Within RPBE ΔSCF on r²SCAN+rVV10 geometries, a Co atom (bonded to 4 C, and to Ir of the surface) of intact adsorbed dicobalt hexacarbonyl tert-butylacetylene on clean (111) surface of iridium (adsorbed at a surface density of 0.63 × 10¹⁴ per cm²) (remark: not checked against measurements; partly dissociated, with a bond stretched by over 18%; at best metastable, as a reacted form is lower; less sure for a transition metal in a compound) is found to have a core-level Co 2p3/2 binding-energy shift (relative to Co bonded to 5 C and Co in gaseous CCTBA, after adding the adsorbate-free surface's work function) of -2.60 eV.
Within PBEsol ΔSCF on r²SCAN+rVV10 geometries, a Co atom (bonded to 4 C and Co, and to 2 Ru of the surface; one of 2 alike) of intact adsorbed dicobalt hexacarbonyl tert-butylacetylene on bare Ru(0001) (coverage 0.63 per nm²) (remark: not checked against measurements; partly dissociated, with a bond stretched by over 18%; less sure for a transition metal in a compound) is found to have a core-level Co 2p3/2 binding-energy shift (relative to Co bonded to 5 C and Co in gaseous CCTBA, after adding the adsorbate-free surface's work function) of -2.44 eV.
Within PBEsol ΔSCF on r²SCAN+rVV10 geometries, a Co atom (in C6H5CoO; bonded to 6 C, and to 2 Pd of the surface) of the adsorbed product of the step CoCp(CO)2 → Co(C5H5)(CO)* + CO* on bare Pd(111) (coverage 0.95 per nm²) (remark: not checked against measurements; may be in another magnetic state; the product may have lower forms; less sure for a transition metal in a compound) is found to have a core-level Co 2p3/2 binding-energy shift (relative to Co bonded to 7 C in gaseous CoCp(CO)2, after adding the adsorbate-free surface's work function) of -2.47 eV.
Within PBEsol ΔSCF on r²SCAN+rVV10 geometries, a surface Co atom (bonded to H and 9 Co, and to Si of the adsorbate; 0.1 Å above the adsorbate-free surface's top heavy atom; one of 4 alike) beside intact adsorbed Si2H6 on bare Co(0001) (coverage 1.19 per nm²) (remark: its lab check passed, but had no case like this; partly dissociated, with a bond stretched by over 18%; at best metastable, as a reacted form is lower; about the mean of a spin-split line) is found to have a Co 2p3/2 core-level shift with respect to the substrate line of 0.02 eV.
A surface Co atom (bonded to 7 Si, and to Cl of the adsorbate; 0.5 Å below the adsorbate-free surface's top heavy atom) beside reacted GaCl3 (split into Cl2Ga (on Co and Si) and Cl (on Co and Si)) on clean CoSi2(111) surface with Si–Co–Si trilayer termination (adsorbed at a surface density of 0.91 × 10¹⁴ per cm²) was studied in r²SCAN ΔSCF on r²SCAN+rVV10 geometries (remark: its lab check passed, but had no case like this; other products may be lower), where its Co 2p3/2 core-level shift with respect to the substrate line equals -0.22 eV, its initial-state contribution to the Co 2p3/2 core-level shift relative to the substrate peak equals -0.06 eV and its relaxation contribution to the Co 2p3/2 chemical shift with respect to the substrate peak equals -0.16 eV.
Within PBEsol ΔSCF on r²SCAN+rVV10 geometries, a Co atom (bonded to H and 4 C, and to 3 Mo of the surface) of intact adsorbed dicobalt hexacarbonyl tert-butylacetylene on clean (110) surface of molybdenum (adsorbed at a surface density of 0.65 × 10¹⁴ per cm²) (remark: not checked against measurements; partly dissociated, with a bond stretched by over 18%; less sure for a transition metal in a compound) is found to have a core-level Co 2p3/2 binding-energy shift (relative to Co bonded to 5 C and Co in gaseous CCTBA, after adding the adsorbate-free surface's work function) of -2.78 eV.
Within PBEsol ΔSCF on r²SCAN+rVV10 geometries, a Co atom (in C12H9Co2O6; bonded to 4 C; one of 2 alike) of reacted dicobalt hexacarbonyl tert-butylacetylene (split into C12H9Co2O6 (on Pt) and H (on Pt)) on bare Pt(111) (coverage 0.94 per nm²) (remark: not checked against measurements; other products may be lower; less sure for a transition metal in a compound) is found to have a core-level Co 2p3/2 binding-energy shift (relative to Co bonded to 5 C and Co in gaseous CCTBA, after adding the adsorbate-free surface's work function) of -1.87 eV.